DFT results

## ordered Cd0.5Hg0.25Zn0.25Se0.5S0.5 (#25)
Stillinger-Weber (force field) results
atomic volume: 25.0 A^3/atom

## Au4Cu (#139)
HSE06 results
remark: without LO-TO splitting
highest-frequency Γ mode without LO–TO splitting: 184 cm^-1

## Sc4Se3SCl4 (#42), (001) in-plane biaxial strain of -1%
HSE06+D3(BJ) results
theoretical energy band gap: 2.23 eV

## ordered In0.5Ga0.5S0.75Se0.25 (#160), (0001) in-plane biaxial strain of -1%
r2SCAN+D3(BJ) results
lowest q = 0 optical phonon frequency ν_opt (minus sign if imaginary): 20.42 cm^-1

## InGa4PAs4 (R3m), at 2 GPa
PBEsol results
theoretical energy band gap: 0.20 eV

## ordered Ga2Se2.5S0.5 (#8)
vdW-DF3-opt1 results
mixing energy relative to Ga2S3 and Ga2Se3 in the Cmc21 structure: 5.039 meV per atom

## Y3Co2Zn (#123)
HSE06 results
theoretical energy band gap: 0.00 eV

## Ti4CuGaC2 (P-6m2)
optB86b-vdW results
theoretical energy band gap: 0.00 eV

## infinite-layer CaCuO2, (110) in-plane biaxial strain of +0.8%
r2SCAN results
electron-phonon interaction constant lambda: 0.119
electron mean free path λ (300 K): 30.32 nm

## ordered Ta0.5Nb0.5TiC (#156)
MACE-MPA-0 (machine-learned potential) results
bulk modulus K: 196 GPa

## MoCo2Au2 (#164)
PBEsol results
electronic DOS in a window of about ±0.2 eV centered on the Fermi energy: 1.009 states/eV per atom
degree of spin polarisation around EF: -19.25 %
G_VRH: 38.47 GPa
polycrystalline Young's modulus (Hill): 107.7 GPa
C11: 253.5 GPa
C12: 174.8 GPa

## RhAg (#221)
HSE12 results
theoretical energy band gap: 0.00 eV